gaseous SbCl2(SH), name: dichloro(sulfanyl)antimony by CCSD(T)//ωB97X-D3(BJ) (remark: not checked against measurements) => vertical IP 10.14 eV, adiabatic ionisation energy 9.67 eV, vertical EA 0.34 eV, EA (adiabatic) 1.85 eV, negative-ion vertical detachment energy 3.20 eV
Hf(MeCp)2Me(OMe) adsorbed on bare β-Mo2N(001), molecular adsorption, coverage 0.69 nm⁻² by r2SCAN+rVV10 (remark: partly dissociated, with a bond stretched by over 18%; the surface is metastable, as it has a lower form; at best metastable, as a reacted form is lower in r2SCAN+rVV10) => sum of the net atomic Bader charges over the adsorbate -0.63 e, work function change upon adsorption -0.77 eV
SiMe3(OMe) adsorbed on bare anatase TiO2(101), molecular adsorption, coverage 0.86 nm⁻² by HSE06-D3//r2SCAN+rVV10 (remark: not checked against measurements) => adsorption energy, defined as E(adsorbate/surface) − E(surface) − E(free adsorbate) -1.22 eV
nitrogen substituting for oxygen in amorphous indium gallium zinc oxide (In:Ga:Zn = 2:2:1), averaged over sites, Fermi level at E_C, chemical potentials from ½N₂ and ½O₂ by DD-PBE0 (remark: a learned potential made the glass; not checked against measurements, and a related check on crystals missed) => energy of formation for charge state +1 6.07 eV, energy of formation for charge state -1 3.53 eV